Formula  Symmetry  System  Functional  Result
HfLiNO  Pmmn, #59  -  GW (G0W0@HSE06)  theoretical minimum vertical band gap 3.513 eV
NbGdO₄  P2/c, #13  -  r²SCANh  net spin moment 1.17 Bohr magnetons per atom
K3BO3  P63/m  on the lattice of Tl3BO3  PBEsol  static dielectric constant κ 3.9
Ru₂BaO₆  P-31m, #162  -  PBEsol+DMFT  max. long-lived d moment (PM state) 0.726 Bohr magnetons; largest equal-time local magnetic moment of any d shell 1.826 Bohr magnetons; quasiparticle mass enhancement 1.814